[DD-RSH-CAM] c-boron phosphide, platinum atom occupying a boron lattice site: nearest-neighbour Pt–P distance, charge state 0 = 2.19 angstrom, displacement of Pt from the lattice site in charge state 0 = 0.23 angstrom, nearest-neighbour Pt–P distance, charge state -1 = 2.19 angstrom, displacement of Pt from the lattice site in charge state -1 = 0.19 angstrom